Computed values

According to HSE06 on r2SCAN geometries, an In atom (bonded to 5 O at 2.08 to 2.28 Å) in amorphous In-Ga-Zn-O (In:Ga:Zn = 3:2:1) (quenched structure 3, no defects) (remark: such values missed their lab check, which had only other elements; a learned potential made the glass; the sign means little, as η is near 1) has a quadrupole coupling C_Q of ¹¹⁵In of -106 MHz.
According to r2SCAN, an In atom (bonded to 5 O at 2.00 to 2.39 Å) in amorphous In-Ga oxide (In:Ga = 2:1) (defect-free, quenched sample 4) (remark: such values missed their lab check, which had only other elements; a learned potential made the glass) has a quadrupole coupling C_Q of ¹¹⁵In of 315 MHz and a field-gradient asymmetry η of 0.45.
At the r2SCAN level, an In atom (bonded to 5 O at 2.03 to 2.46 Å) in In2O3 with an amorphous structure (quenched structure 7, no defects) (remark: such values missed their lab check, which had only other elements; a learned potential made the glass) shows a quadrupole coupling C_Q of ¹¹⁵In of 275 MHz and a field-gradient asymmetry η of 0.34.
According to LAK on r2SCAN geometries, an In atom (bonded to 6 O; 2.62 Å from the defect) at interstitial H (charge -1; as a hydroxyl; nearest metals Zn at 2.6 Å, In at 2.6 Å, Ga at 2.6 Å, Zn at 2.6 Å and Ga at 2.7 Å) in amorphous In-Ga-Zn-O (In:Ga:Zn = 5:1:3) (remark: such values missed their lab check, which had only other elements; a learned potential made the glass; it may ionize in a larger cell; metals trap two of the electrons, and in HSE06 such forms are almost never as stable as charge +1; includes a lasting rearrangement of the glass) has a quadrupole coupling C_Q of ¹¹⁵In of 159 MHz.
According to HSE06 on r2SCAN geometries, an In atom (bonded to 5 O; 3.73 Å from the defect) at an O vacancy (charge 0; the missing O was bonded to 1 In and 2 Ga; nearest metals In at 1.3 Å, Ga at 1.6 Å, In at 3.5 Å, Ga at 3.5 Å and Ga at 3.5 Å) in amorphous In-Ga mixed oxide with a molar In-to-Ga ratio of 1:1 (remark: such values missed their lab check, which had only other elements; a learned potential made the glass; includes a lasting rearrangement of the glass; the sign means little, as η is near 1) has a quadrupole coupling C_Q of ¹¹⁵In of 100 MHz.
According to r2SCAN, an In atom (bonded to 5 O; 3.68 Å from the defect) at an O vacancy holding two H (charge 0; as two H on metals; the missing O was bonded to 2 In and 2 Zn; nearest metals Zn at 2.0 Å, In at 2.1 Å, Zn at 2.5 Å, In at 2.7 Å and In at 3.4 Å) in amorphous In-Zn oxide (In:Zn = 1:1) (remark: such values missed their lab check, which had only other elements; a learned potential made the glass; the structure isn't a minimum in HSE06) has a quadrupole coupling C_Q of ¹¹⁵In of 127 MHz and a field-gradient asymmetry η of 0.59.
At the r2SCAN level, an In atom (bonded to 5 O at 2.07 to 2.20 Å) in amorphous In-Zn mixed oxide with a molar In-to-Zn ratio of 1:2 (quenched structure 5, no defects) (remark: such values missed their lab check, which had only other elements; a learned potential made the glass; the sign means little, as η is near 1) shows a quadrupole coupling C_Q of ¹¹⁵In of -181 MHz and a field-gradient asymmetry η of 0.98.
At the LAK on r2SCAN geometries level, an In atom (bonded to 5 O; 2.44 Å from the defect) at an O vacancy holding one H (charge +1; as H on metal; the missing O was bonded to 1 In and 2 Ga; nearest metals Ga at 1.8 Å, Ga at 1.9 Å, In at 2.4 Å, Ga at 3.2 Å and Ga at 3.5 Å) in amorphous In-Ga-Zn-O (In:Ga:Zn = 1:4:1) (remark: such values missed their lab check, which had only other elements; a learned potential made the glass) shows a quadrupole coupling C_Q of ¹¹⁵In of 279 MHz.
According to r2SCAN, an In atom (bonded to 5 O; to 6 O without the defect; 2.75 Å from the defect) at an O vacancy holding one H (charge -1; as H on metal; the missing O was bonded to 3 In and 1 Zn; nearest metals In at 2.0 Å, In at 2.0 Å, Zn at 2.3 Å, In at 2.7 Å and Zn at 3.2 Å) in amorphous In-Ga-Zn oxide (In:Ga:Zn = 4:2:3) (remark: such values missed their lab check, which had only other elements; a learned potential made the glass; it may ionize in a larger cell; metals trap two of the electrons, and in HSE06 such forms are almost never as stable as charge +1) has a quadrupole coupling C_Q of ¹¹⁵In of -159 MHz and a field-gradient asymmetry η of 0.16.
At the LAK on r2SCAN geometries level, an In atom (bonded to 5 O; to 6 O without the defect; 2.45 Å from the defect) at an O vacancy holding one H (charge -1; as H on metal; the missing O was bonded to 1 In and 3 Zn; nearest metals Zn at 1.7 Å, Zn at 1.9 Å, Zn at 2.0 Å, In at 2.4 Å and Zn at 3.6 Å) in amorphous In-Ga-Zn oxide (In:Ga:Zn = 1:1:4) (remark: such values missed their lab check, which had only other elements; a learned potential made the glass; it may ionize in a larger cell; metals trap two of the electrons, and in HSE06 such forms are almost never as stable as charge +1; includes a lasting rearrangement of the glass) shows a quadrupole coupling C_Q of ¹¹⁵In of -232 MHz.
At the r2SCAN level, an In atom (bonded to 5 O at 2.05 to 2.25 Å) in amorphous In-Zn mixed oxide with a molar In-to-Zn ratio of 2:1 (quenched structure 7, no defects) (remark: such values missed their lab check, which had only other elements; a learned potential made the glass) shows a quadrupole coupling C_Q of ¹¹⁵In of -198 MHz and a field-gradient asymmetry η of 0.49.
According to r2SCAN, an In atom (bonded to 5 O; 3.05 Å from the defect) at interstitial H (charge -1; as a hydroxyl; nearest metals In at 2.6 Å, In at 2.8 Å, In at 2.8 Å, In at 2.8 Å and In at 2.8 Å) in amorphous In-Zn oxide (In:Zn = 5:1) (remark: such values missed their lab check, which had only other elements; a learned potential made the glass; it may ionize in a larger cell; metals trap two of the electrons, and in HSE06 such forms are almost never as stable as charge +1; includes a lasting rearrangement of the glass) has a quadrupole coupling C_Q of ¹¹⁵In of 217 MHz and a field-gradient asymmetry η of 0.36.
According to HSE06 on r2SCAN geometries, an In atom (with a share of the trapped electrons; neighbours O at 2.10, 2.28 and 2.30 Å; nearest metal Zn at 2.63 Å; 2.08 Å from the defect) at an O vacancy holding one H (charge -1; as H on metal; the missing O was bonded to 2 In and 2 Zn; nearest metals Zn at 1.8 Å, Zn at 2.0 Å, In at 2.1 Å, In at 2.6 Å and Zn at 3.8 Å) in InGaZnO4 with an amorphous structure (remark: such values missed their lab check, which had only other elements; a learned potential made the glass; it may ionize in a larger cell; metals trap two of the electrons, and in HSE06 such forms are almost never as stable as charge +1) has a quadrupole coupling C_Q of ¹¹⁵In of -478 MHz and a field-gradient asymmetry η of 0.22.
At the HSE06 on r2SCAN geometries level, an In atom (bonded to 6 O; to 5 O without the defect; 2.96 Å from the defect) at interstitial H (charge -1; as a hydroxyl; nearest metals Ga at 2.3 Å, Ga at 2.5 Å, Ga at 2.5 Å, Ga at 2.6 Å and In at 3.0 Å) in amorphous In-Ga oxide (In:Ga = 1:2) (remark: such values missed their lab check, which had only other elements; a learned potential made the glass; metals trap two of the electrons, and in HSE06 such forms are almost never as stable as charge +1; includes a lasting rearrangement of the glass) shows a quadrupole coupling C_Q of ¹¹⁵In of -326 MHz.
At the r2SCAN level, an In atom (bonded to 6 O at 2.11 to 2.39 Å) in amorphous In-Ga-Zn oxide (In:Ga:Zn = 1:3:2) (defect-free, quenched sample 8) (remark: such values missed their lab check, which had only other elements; a learned potential made the glass; the sign means little, as η is near 1) shows a quadrupole coupling C_Q of ¹¹⁵In of 253 MHz and a field-gradient asymmetry η of 0.98.
At the LAK on r2SCAN geometries level, an In atom (bonded to 6 O; 3.70 Å from the defect) at interstitial H (charge +1; as a hydroxyl; nearest metals Ga at 2.5 Å, In at 2.7 Å, In at 2.9 Å, Zn at 3.1 Å and Ga at 3.1 Å) in amorphous In-Ga-Zn-O (In:Ga:Zn = 2:3:1) (remark: such values missed their lab check, which had only other elements; a learned potential made the glass) shows a quadrupole coupling C_Q of ¹¹⁵In of -137 MHz.
At the LAK on r2SCAN geometries level, an In atom (bonded to 6 O; to 5 O without the defect; 3.92 Å from the defect) at interstitial H (charge -1; as H on metal; nearest metals Zn at 1.5 Å, Zn at 1.8 Å, Zn at 1.9 Å, Zn at 2.9 Å and Zn at 3.4 Å) in amorphous In-Ga-Zn-O (In:Ga:Zn = 2:1:3) (remark: such values missed their lab check, which had only other elements; a learned potential made the glass; usually not the lowest form at this charge; includes a lasting rearrangement of the glass) shows a quadrupole coupling C_Q of ¹¹⁵In of 305 MHz.
At the LAK on r2SCAN geometries level, an In atom (bonded to 6 O; to 5 O without the defect; 3.99 Å from the defect) at an O vacancy holding one H (charge -1; as H on metal; the missing O was bonded to 3 In and 1 Ga; nearest metals In at 2.1 Å, In at 2.2 Å, Ga at 2.5 Å, In at 2.7 Å and In at 3.6 Å) in amorphous In-Ga oxide (In:Ga = 3:1) (remark: such values missed their lab check, which had only other elements; a learned potential made the glass; it may ionize in a larger cell; metals trap two of the electrons, and in HSE06 such forms are almost never as stable as charge +1) shows a quadrupole coupling C_Q of ¹¹⁵In of -214 MHz.
At the r2SCAN level, an In atom (bonded to 5 O; 2.90 Å from the defect) at interstitial H (charge -1; as a hydroxyl; nearest metals Zn at 2.6 Å, In at 2.9 Å, In at 2.9 Å, Ga at 3.0 Å and In at 3.1 Å) in amorphous In-Ga-Zn oxide (In:Ga:Zn = 3:1:1) (remark: such values missed their lab check, which had only other elements; a learned potential made the glass; it may ionize in a larger cell; metals trap two of the electrons, and in HSE06 such forms are almost never as stable as charge +1) shows a quadrupole coupling C_Q of ¹¹⁵In of 235 MHz and a field-gradient asymmetry η of 0.62.
According to HSE06 on r2SCAN geometries, an In atom (bonded to 5 O; 2.52 Å from the defect) at interstitial H (charge -1; as a hydroxyl; nearest metals Zn at 2.3 Å, In at 2.5 Å, Ga at 2.8 Å, In at 3.0 Å and Zn at 3.2 Å) in amorphous In-Ga-Zn-O (In:Ga:Zn = 5:1:6) (remark: such values missed their lab check, which had only other elements; a learned potential made the glass; it may ionize in a larger cell; metals trap two of the electrons, and in HSE06 such forms are almost never as stable as charge +1; includes a lasting rearrangement of the glass; the sign means little, as η is near 1) has a quadrupole coupling C_Q of ¹¹⁵In of -241 MHz.
At the HSE06 on r2SCAN geometries level, an In atom (bonded to 6 O at 2.11 to 2.31 Å) in amorphous In-Zn mixed oxide with a molar In-to-Zn ratio of 1:5 (quenched structure 6, no defects) (remark: such values missed their lab check, which had only other elements; a learned potential made the glass) shows a quadrupole coupling C_Q of ¹¹⁵In of 199 MHz.
At the HSE06 on r2SCAN geometries level, an In atom (bonded to 5 O; 3.95 Å from the defect) at an O vacancy holding two H (charge +2; as one H on metal and a hydroxyl; the missing O was bonded to 3 In; nearest metals In at 2.1 Å, In at 2.1 Å, In at 2.2 Å, In at 3.0 Å and In at 3.5 Å) in amorphous In-Ga-Zn oxide (In:Ga:Zn = 4:1:1) (remark: such values missed their lab check, which had only other elements; a learned potential made the glass; the structure isn't a minimum in HSE06; the sign means little, as η is near 1) shows a quadrupole coupling C_Q of ¹¹⁵In of 184 MHz.
According to HSE06 on r2SCAN geometries, an In atom (bonded to 6 O; 3.97 Å from the defect) at an O vacancy holding one H (charge +1; as H on metal; the missing O was bonded to 1 In, 2 Ga and 1 Zn; nearest metals Ga at 1.8 Å, Zn at 1.8 Å, In at 2.2 Å, Ga at 2.9 Å and In at 3.7 Å) in amorphous In-Ga-Zn-O (In:Ga:Zn = 2:1:1) (remark: such values missed their lab check, which had only other elements; a learned potential made the glass) has a quadrupole coupling C_Q of ¹¹⁵In of 144 MHz.
According to HSE06 on r2SCAN geometries, an In atom (bonded to 5 O at 2.06 to 2.35 Å) in amorphous In-Ga-Zn-O (In:Ga:Zn = 2:1:2) (quenched structure 5, no defects) (remark: such values missed their lab check, which had only other elements; a learned potential made the glass) has a quadrupole coupling C_Q of ¹¹⁵In of -237 MHz.